DFT results

We ran ωB97X-D3(BJ) on gaseous Mo(NH2)4⁺ (doublet, cation of: tetraamidomolybdenum) and found that its charge on the Mo atom from Hirshfeld population analysis (HPA) is 0.95 e, its q_Hirshfeld per amido ligand is 0.01 e, its Hirshfeld spin population on the Mo atom is 0.87 and its sum of Hirshfeld atomic spin populations within each NH2 ligand is 0.03.